[TASK] an O vacancy near the interface of SiO2 on the polar faces of 4H-SiC, 0.9 Å into the amorphous SiO2 from interface 1, the Si face, (0001), of 4H-SiC against SiO2, at a site bonded to 2 Si (remark: one site in one model; one charge is only metastable; the same calculation in HSE06 missed its lab check): +2/0 trap level above the valence band edge of 4H-SiC = -0.18 eV, +1/0 trap level above the valence band edge of 4H-SiC = -0.55 eV